First-principles data

Crystal & Space group & Method & BSE absorption cross-section at the first Li K-edge peak [Mb] \\
\hline
Rb3LiBr4 & Pmmn & the Bethe-Salpeter equation for an X-ray absorption spectrum (on r2SCAN's bands) & 13.8 \\